Simulation summary

1. zinc-blende GaP (F-43m), O on P's site next to a vacancy of Ga, charge -1, spin 1/2, about C1 symmetry, nucleus: P with 3 Ga at 2.32 to 2.36 Å, 3.44 Å from the atom with the most spin: DFT-HSE06 (remark: the isotropic part lacks core polarization) smallest-magnitude principal value of the ³¹P hyperfine tensor 357 MHz, ³¹P A-tensor principal component of second-largest magnitude 361 MHz, largest-magnitude principal value of the ³¹P hyperfine tensor 631 MHz
2. zinc-blende indium phosphide, H_i-V_P pair, charge +1, spin 1/2, about Cs symmetry, nucleus: P with 4 In at 2.56 Å, 6.54 Å from the atom with the most spin: DFT-HSE06 (remark: this charge is never the stable one; the isotropic part lacks core polarization) smallest-magnitude principal value of the ³¹P hyperfine tensor 24.4 MHz, ³¹P A-tensor principal component of second-largest magnitude 24.7 MHz, largest-magnitude principal value of the ³¹P hyperfine tensor 36.9 MHz